Within r2SCAN, Rb₃WH₇ (Fmm2) is found to have an electrons per atom (filled shells, Rb 4p) of 6.0, a band centre from the valence band top (filled shells, Rb 4p) of -11.41 eV, an electrons per atom (filled shells, W 5d) of 4.9, a band centre from the valence band top (filled shells, W 5d) of -1.80 eV, an electrons per atom (filled shells, H 1s) of 1.3 and a band centre from the valence band top (filled shells, H 1s) of -2.74 eV.